Computed values

Crystal, Symmetry, System, Functional, Remark, Result
InO3Sc, #161, -, GGA-PBEsol, without LO-TO splitting, highest Γ-point phonon frequency 624 cm⁻¹
C2CdInSc, #115, lattice fixed to that of ScZnInC2, GGA-PBE, -, average nearest-neighbor distance ⟨dNN⟩ 2.298 angstrom; mean distance d_avg of the 4 nearest atoms from the Cd site 2.274 angstrom
Co3NiGeSi3, R3, -, GFN1-xTB (tight binding), -, mean atomic volume 11.7 A^3/atom
As2GeS2Te2, #44, lattice fixed to that of GeSb2S2Te2, rev-vdW-DF2, -, calculated bandgap 0.00 eV
S4SnZr, -, "sheet, lattice fixed to that of ZrSnSe4", GGA-PBEsol, -, average nearest-neighbor distance ⟨dNN⟩ 2.566 angstrom; distance between the outermost atomic planes 2.806 angstrom; mean distance d_avg of the 3 nearest atoms from the S site 2.595 angstrom
AgAlCu, #156, -, PW91, -, DOS within ~0.2 eV of EF 0.304 states/eV per atom; mean magnitude of the group velocity on the Fermi surface 9.486 10⁵ m/s
Cd2Mg3S3Se3Zn, #8, "uniaxial strain ∥ [010]: +3%, transverse dimensions constant", GLLB-SC, -, harmonic average of the effective mass of holes over crystal directions 0.516 m_0
AlCu2Pt2, #139, -, SevenNet-l3i5 (machine-learned potential), doubtful: it relaxed to a cell whose proportions differ from the given one's by over 8%, elastic modulus C11 186.3 GPa; elastic modulus C12 199.5 GPa; elastic modulus C13 182.8 GPa; elastic modulus C33 218.7 GPa; elastic modulus C44 67.47 GPa
Al4Cu2NiPt, #25, +2.25% [001]/[010] shear strain, PET-OMat-S (machine-learned potential), -, strain energy 0.522 meV/atom; stress in shear 0.576 GPa
AlNi2Sb, #99, "biaxial ε∥ = -1.5%, (100) plane", MACE-MPA-0 (machine-learned potential), -, strain energy 1.957 meV/atom; half-trace of the in-plane stress tensor (compression negative) -1.500 GPa
In2Pt8Sb, #123, -, GGA-PBE, -, mean atomic volume 17.5 A^3/atom
As2GaIn, #156, -, GGA-PBEsol, -, lowest zone-center optical phonon frequency (negative if imaginary) 44.43 cm⁻¹
Cd2HgS4Zn, #156, "P3m1 configuration, 30% heteroatomic pairs", PET-OMat-S (machine-learned potential), -, GH 19.09 GPa; E_Hill 51.27 GPa; elastic modulus C11 78.82 GPa; elastic modulus C12 43.85 GPa; elastic modulus C13 36.55 GPa; elastic modulus C33 99.53 GPa
Ga2AlN2Sb, P3m1, -, PET-MAD-S 1.6 (machine-learned potential), -, E_form -0.59 eV/atom
C5GeSi4, #8, 4 GPa, GGA-PBE, -, mean atomic volume 10.7 A^3/atom
IMgS2Sc, #119, "biaxial ε∥ = +0.75%, (001) plane", r²SCAN, -, mean atomic volume 27.1 A^3/atom
CO4Ti, #216, -, r²SCAN, -, mean atomic volume 16.3 A^3/atom
Co2FeCd, Fm-3m, on the lattice of Co2FeAl, GGA-PBE, -, magnetic moment per atom 1.22 μB per atom
Hf3N8Si3, #44, 8 GPa, HSE06@PBE, -, calculated lowest direct bandgap 3.452 eV
BaHf2O6Sr, #123, -, GGA-PBE, -, calculated lowest direct bandgap 3.757 eV
B6Ce, #221, "ε_[111] = +0.5%, uniaxial", GGA-PBE, -, magnetic moment per atom 0.11 μB per atom
AgLuSeTe, #160, -, PBE+D3(BJ), -, E_form -0.96 eV/atom
Cl4OSc4Si, -, sheet, r²SCAN, -, calculated bandgap 0.00 eV
AlLa2O6Sc, #87, -, r²SCAN, -, E_form -3.76 eV/atom